Computed values

CsCl-type CaPd (Pm$\bar{3}$m, cubic) by DFT (r2SCAN) → formation energy from the elements -0.67 eV/atom
Sn3Ge2Si (Cm), (010) surface, 4.3 Å film, hydrogen-capped by hybrid DFT (HSE06) → calculated VBM–CBM gap 2.44 eV
CaIrP(001) (P2$_1$3, cubic), 6.1 Å thick by DFT (r2SCAN) → γ$_{surf}$ 1.45 J/m^2
Cl$_6$Cs$_2$MnTl (Fm$\bar{3}$m, cubic) by DFT (r2SCAN) → D(E) averaged from about 0.4 eV below to about 0.4 eV above E$_F$ 0.164 states/eV per atom, spin polarization ratio near the Fermi energy 95.95 %, largest local spin magnetic moment μ$_{spin}$ 4.050 μ_B
indium(III) antimonide-IV (Cmcm, orthorhombic), silver-on-indium substitution (site 2 of 2), 1 out of 12 by DFT (PBEsol) (remark: doubtful) → substitution energy E$_{sub}$ 0.51 eV
Pd6Al5 (Immm) by PET-OMat-S (machine-learned potential) → volume 15.2 A^3/atom
nickel(II) telluride (R3m, rhombohedral), selenium-on-tellurium substitution, 1 out of 15 by DFT (PBEsol) → D(E) averaged from about 0.4 eV below to about 0.4 eV above E$_F$ 0.543 states/eV per atom
BF$_6$K$_2$(010) (Cm, monoclinic), 10.4 Å thick by DFT (r2SCAN) → γ$_{surf}$ 0.16 J/m^2
Br$_3$CsPd(110) (C2/c, monoclinic), 12.7 Å thick by DFT (r2SCAN) → γ$_{surf}$ 0.12 J/m^2
Cd$_2$Hg$_8$S$_3$SeTe$_6$ (Pm, monoclinic) by PET-MAD-S 1.6 (machine-learned potential) → transverse wave speed c$_T$ in a polycrystalline solid 1.331 km s⁻¹, θ$_D$ from elastic constants 140.7 K
magnesium selenate (I$\bar{4}$, tetragonal), arsenic-on-oxygen substitution, 1 out of 16 by DFT (LDA) → calculated gap between the highest occupied and lowest unoccupied levels 0.601 eV
CaCu$_6$Ge$_2$ (P4/mmm, tetragonal) by N12 → D(E) averaged from about 0.4 eV below to about 0.4 eV above E$_F$ 0.311 states/eV per atom